DFT results

Task: estimate the r2SCAN-D4//ωB97X-D3(BJ) result for gaseous FeBr2(CO)2 (name: dibromodicarbonyliron).
Answer: electronic energy of the triplet relative to the quintet 0.11 eV

Task: estimate the ωB97M-V//ωB97X-D3(BJ) result for gaseous V(NEtMe) (name: (ethylmethylamido)vanadium) (remark: the triplet is spin-contaminated, so the true gap may differ much).
Answer: electronic energy of the triplet relative to the quintet 0.34 eV

Q: What does B2GP-PLYP-D3(BJ)//ωB97X-D3(BJ) give for gaseous Mo(NMe2)2 (name: bis(dimethylamido)molybdenum)?
A: The electronic energy of the triplet relative to the quintet is 0.35 eV.

Q: What does ωB97M-V//ωB97X-D3(BJ) give for gaseous Mo(O)H⁻ (quintet, anion of: hydridooxomolybdenum) (remark: a ground state's spin is unsure)?
A: The electronic energy of the triplet relative to the quintet is 0.08 eV.

Q: What does B2GP-PLYP-D3(BJ)//ωB97X-D3(BJ) give for gaseous MoCl2(NH2)⁻ (quintet, anion of: amidodichloromolybdenum)?
A: The electronic energy of the triplet relative to the quintet is 0.34 eV.

Q: What does PBE0-D3(BJ)//ωB97X-D3(BJ) give for gaseous CoCl2(NH3)⁺ (quintet, cation of: amminedichlorocobalt) (remark: the triplet is spin-contaminated, so the true gap may differ much)?
A: The electronic energy of the triplet relative to the quintet is 0.59 eV.

Q: What does PBE0-D3(BJ)//ωB97X-D3(BJ) give for gaseous MoCl(CO)⁻ (quintet, anion of: carbonylchloromolybdenum) (remark: the triplet is spin-contaminated, so the true gap may differ much)?
A: The electronic energy of the triplet relative to the quintet is 0.57 eV.

Task: estimate the B2GP-PLYP-D3(BJ)//ωB97X-D3(BJ) result for gaseous RuOBr⁻ (quintet, anion of: bromooxoruthenium).
Answer: electronic energy of the triplet relative to the quintet 0.39 eV

Task: estimate the ωB97M-V//ωB97X-D3(BJ) result for gaseous NiF3⁺ (quintet, cation of: nickel trifluoride) (remark: the triplet is spin-contaminated, so the true gap may differ much; a ground state's spin is unsure).
Answer: electronic energy of the triplet relative to the quintet 0.08 eV

Q: What does ωB97M-V//ωB97X-D3(BJ) give for gaseous CoCl2(SMe2)⁺ (quintet, cation of: dichloro(dimethyl sulfide)cobalt) (remark: the triplet is spin-contaminated, so the true gap may differ much; a ground state's spin is unsure)?
A: The electronic energy of the triplet relative to the quintet is 0.14 eV.

Q: What does PBE0-D3(BJ)//ωB97X-D3(BJ) give for gaseous MnH(CO)2 (name: dicarbonylhydridomanganese) (remark: a ground state's spin is unsure)?
A: The electronic energy of the triplet relative to the quintet is 0.36 eV.

Q: What does ωB97M-V//ωB97X-D3(BJ) give for gaseous FeOBr⁺ (quintet, cation of: bromooxoiron) (remark: the triplet is spin-contaminated, so the true gap may differ much)?
A: The electronic energy of the triplet relative to the quintet is 0.45 eV.